Q: What does DD-RSH-CAM give for Si on N's site in ScAl7N8 [Cm] (an ordered alloy, on the 2a site with 4 Al neighbours at a mean 1.94 Å)?
A: The distance between Si and its nearest neighbor Al in the 0 charge state is 2.28 Å, the silicon displacement from the lattice site in the 0 charge state is 0.12 Å, the distance between Si and its nearest neighbor Al in the -1 charge state is 2.27 Å and the silicon displacement from the lattice site in the -1 charge state is 0.07 Å.

Q: What does r2SCAN give for monoclinic (P21/c) Hf0.5Zr0.5O2 with Sc on 6.25% of the cation sites and compensating vacancies on 1.56% of the O sites (clamped to the polar phase's (001) plane at -1% biaxial strain, in its own lowest orientation, one quasi-random Hf15Zr15Sc2O63 cell) (remark: not checked against measurements)?
A: The min(a$_{pc}$, b$_{pc}$, c$_{pc}$) is 5.000 Å, the intermediate pseudo-cubic cell parameter is 5.204 Å and the longest edge of the pseudocubic cell is 5.339 Å.

Task: estimate the transition-state theory on r2SCAN+rVV10 result for the reaction HfCp(NMe2)3 → Hf(C5H5)(NMe2)2* + NMe2* (HfCp(NMe2)3 = (cyclopentadienyl)tris(dimethylamido)hafnium) at a full inhibitor layer of 3-hexyne (bound by hexyne → C6H9* + ½ H2; 3.4 per nm²) on clean W(110) (surface cell area 1.48 nm², p = 10 Pa) (remark: not checked against measurements; from a constrained structure, not a true saddle; the final products' energy is unknown; the inhibitors move aside, over an unknown barrier; with estimated vibrations).
Answer: log10 of the site-normalized net reaction rate in s⁻¹ at 150 °C, with competing channels neglected -54.2, log10 of the site-normalized net reaction rate in s⁻¹ at 250 °C, with competing channels neglected -45.2 and log10 of the site-normalized net reaction rate in s⁻¹ at 350 °C, with competing channels neglected -39.1

Task: estimate the PBEsol on r2SCAN+rVV10 geometries result for a shorted capacitor of wurtzite Al0.86Sc0.14N (0001) between Cu(111) electrodes (8 cation planes thick, ordered alloy with zigzag chains of the rarer cation, fcc Cu strained to fit the film, abrupt single-domain model) (remark: the same calculation in HSE06 missed its lab check).
Answer: conduction-band offset from the electrode Fermi level (P away from the interface) 1.74 eV, Φ$_n$ (P pointing toward the interface) 1.64 eV, E$_F$ − E$_V$ at the interface that the polarisation points away from 1.60 eV and p-type SBH (polarization into the interface) 1.70 eV

Q: What does r2SCAN+rVV10 give for a coherently strained Nb monolayer on Mo(110) (remark: the added element's arrangement is assumed)?
A: The workfunction is 4.74 eV.

Q: What does DD-PBE0 on r2SCAN geometries give for an interstitial Al solute atom in organically modified silicate glass (SiCOH) with two methyl groups to every three Si (in charge state +1, mean value across supercells) (remark: not checked against measurements; the glass is a bond-switching model; an electronic state is unsure; a lower path may be missing)?
A: The overall barrier to travel 10 Å from the most stable position is 3.86 eV.

Q: What does ωB97M-V//ωB97X-D3(BJ) give for gaseous W(NMe2) (name: (dimethylamido)tungsten)?
A: The sextet–quartet electronic energy gap, E(sextet) − E(quartet) is 0.49 eV.

Q: What does LAK with a full core hole on r2SCAN geometries give for an O atom (neighbours Zn at 1.92 Å (which has 4 O), In at 2.03 Å (6 O), In at 2.13 Å (6 O); 3.4 Å from the defect) at an O vacancy (charge 0; the missing O was bonded to 2 In and 2 Zn; nearest metals In at 1.3 Å, In at 1.8 Å, Zn at 2.3 Å, Zn at 2.7 Å and Ga at 3.5 Å) in amorphous indium gallium zinc oxide with an atomic ratio of In:Ga:Zn = 2:1:1 (1 eV line broadening, absolute energy scale set by the measured peak of ZnO) (remark: such values missed their lab check; a learned potential made the glass; includes a lasting rearrangement of the glass)?
A: The onset energy of the oxygen K-edge NEXAFS spectrum at the 0.25 Mb level is 531.44 eV, the center of gravity of the O K-edge absorption from 528 to 548 eV is 538.40 eV, the energy of the 1st of 3 peaks in the oxygen K-edge X-ray absorption spectrum is 533.3 eV, the hν at the 2nd of 3 O K-edge absorption maxima is 539.0 eV and the O K-edge XANES peak position (peak 3 of 3) is 544.9 eV.